Calculated properties

r2SCAN+SOC run on V4Ga3 in I4/mmm finished: magneto-crystalline anisotropy energy density K_MCA = 0.092 MJ/m³, anisotropy energy E_ani = 0.015 meV per magnetic atom
r2SCAN+SOC run on Co2Y in P6/mmm, hexagonal finished: magneto-crystalline anisotropy energy density K_MCA = -0.55 MJ/m³, anisotropy energy E_ani = -0.090 meV per magnetic atom
r2SCAN run on Sn4AuPd in P21/c, monoclinic, 197Au Mössbauer effect finished: Au Mössbauer ΔEQ = 1.98 mm/s, Au-site Vzz = 17.9 ×10²¹ V/m², EFG asymmetry parameter η at the Au site = 0.50
r2SCAN run on Ag3ZrF8 in Pm-3m finished: spin-wave stiffness = 431 meV Å², Aex = 1.1 pJ/m
r2SCAN run on Ir2MgK3O9 in P63/mmc, hexagonal, 193Ir Mössbauer effect finished: Ir Mössbauer ΔEQ = -2.29 mm/s, Ir-site Vzz = -14.8 ×10²¹ V/m², EFG asymmetry parameter η at the Ir site = 0.15
r2SCAN run on amorphous Al0.9Nd0.1O1.09N0.27 on SiGe (remark: a learned potential made the glass; this method failed its lab check) finished: gate dielectric density = 3.512 g/cc, ε_inf (insulator) = 3.167
r2SCAN run on Al4IrYGe2 in R-3m, rhombohedral finished: Ir-site Vzz = -25.6 ×10²¹ V/m², EFG asymmetry parameter η at the Ir site = 0.00, magnitude of the Ir quadrupole coupling constant = 504 MHz, maximum iridium nuclear quadrupole resonance (NQR) frequency = 252 MHz
r2SCAN run on MgAl10O16 in R3m (remark: signs depend on the cell's orientation) finished: electronic contribution to the electro-optic coefficient r51 = 0.03 pm/V, electronic contribution to the electro-optic coefficient r33 = 0.02 pm/V, electronic contribution to the electro-optic coefficient r22 = 0.05 pm/V, electronic contribution to the electro-optic coefficient r13 = 0.03 pm/V